DFT results

At the RPBE level, Mn substituting for Al at the Σ5 (310)[001] symmetric tilt grain boundary in CsCl-type RuAl (1.18 solute atoms per nm²) (remark: not checked against measurements; the functionals disagree on the sign) shows a segregation energy from the same sort of site in bulk RuAl (negative if bound) (most stable site) of -0.06 eV.